CsYIn2Cl6 in R3 by hybrid DFT (HSE06) => hole mass (harmonic mean over directions) 1.589 m_e, elastic constant C11 16.62 GPa, elastic constant C12 14.82 GPa, elastic constant C13 8.00 GPa, elastic constant C33 11.46 GPa, elastic constant C44 4.00 GPa
monoclinic KTl2TaO4 in Cm by DFT (r2SCAN) => hole mass (harmonic mean over directions) 1.224 m_e
orthorhombic BeZnTeSe in Pmc21 by r²SCAN+D3(BJ)-ATM => hole mass (harmonic mean over directions) 0.410 m_e
hexagonal Ba3Pb3Sr2Ta4O18 in P-6 by DFT (PBEsol) => hole mass (harmonic mean over directions) 4.958 m_e, shear modulus (Hill average) 24.24 GPa, Young's modulus (Hill average) 66.72 GPa, highest zone-centre vibration of the computed cell 803.2 cm⁻¹, energy of mixing from Ba3SrTa2O9 and Pb3SrTa2O9 in the P63/m structure 3.641 meV/atom, Poisson's ratio (Hill average) 0.376
CsSn2F5 in I4/mmm by DFT (PBEsol) => hole mass (harmonic mean over directions) 0.905 m_e
trigonal CdMg7S5Se3 in P3m1 by N12 => hole mass (harmonic mean over directions) 0.775 m_e
rhombohedral InAl4Sb3As2 in R3m by DFT (PBEsol) => hole mass (harmonic mean over directions) 0.153 m_e
LaBiAl2O6 in I4mm by DFT (PBEsol) (remark: doubtful) => hole mass (harmonic mean over directions) 1.107 m_e